C₁₂H₁₅N₃S in P1̄, no. 2 by r2SCAN+rVV10 shifted to the HSE06 gap => RI (long-wavelength limit) 1.79, high-frequency relative permittivity 3.20, refractive index at 589 nm 1.84, long-wavelength birefringence 0.260, Δn(589 nm) 0.303, Abbe number 21
Bi₂MnTeO₈ in Cmmm, no. 65 by hybrid DFT (HSE06) => largest magnitude of the magnetisation integrated over one Mn-centred atomic sphere 3.39 μB, largest magnitude of the magnetisation integrated over one O-centred atomic sphere 0.21 μB